Simulation summary

Task: estimate the rev-vdW-DF2 result for CH2CHC adsorbed on N-terminated ε-TaN(10-11).
Answer: shortest bond from adsorbate C to surface Ta 2.15 Å, longest C-C bond length within the adsorbate 1.50 Å and C-H bond length within the adsorbate 1.10 Å